Computed values

Calculations on KCuO [I4/mmm] (+1.5% biaxial strain in the (001) plane) with hybrid DFT (HSE06) yield a computed minimum direct band gap of 2.819 eV, a strain energy of 1.984 meV atom⁻¹ and a ⟨σ<sub>∥</sub>⟩ (tension positive) of 1.019 GPa.

With BEEF-vdW, we obtain for EuAgTeF [P4/nmm] (remark: doubtful: the gap is so narrow that the bands may be crossed or inverted) a computed band-gap energy of 0.1 eV.

Calculations on half-Heusler NbFeBi with PET-OMat-S+D3(BJ) (machine-learned potential) yield a G<sub>Hill</sub> of 69.77 GPa, a VRH Young's modulus of 181.7 GPa, an elastic stiffness c11 of 303.6 GPa, an elastic stiffness c12 of 78.01 GPa, an elastic stiffness c44 of 50.07 GPa and a Poisson's ratio (Hill) of 0.302.

Calculations on CuPt<sub>4</sub> [#87] (under biaxial strain of -0.8% in the (001) plane) with DFT (r2SCAN) yield a lattice strain perpendicular to the (001) planes of 1.215 %.